DFT results

Crystal	Case	Method	Remark	Stable charge state at the Si VBM [e]	Thermodynamically stable charge state for EF at the Si CBM [e]
near-interface O vacancy with incorporated H in the SiO2/Si(001) stack	d_int = 0.3 Å (in Si, from interface #1)	HSE06	one site in one model; shallow levels aren't counted; its depth differs with its charge	1	-1